First-principles data

- HfNiSi2 [P4/nmm, tetragonal], Pt_{Ni}, 1 in 8: MACE-MPA-0 (machine-learned potential) energy of substitution -0.11 eV
- Ru2Si [Pnma, orthorhombic]: BEEF-vdW average DOS within approximately ±0.4 eV of the Fermi level 0.805 states/eV per atom
- Zr2Ti2VC5 [R-3m], P substituting for C (next to 3 Ti and 3 Zr), 1 in 20: HSE06 hybrid DFT average DOS within approximately ±0.4 eV of the Fermi level 0.180 states/eV per atom
- BeZn3SeTe3 [Cm, monoclinic], (010) face, 4.1 Å film: HISS calculated band gap E_g 4.12 eV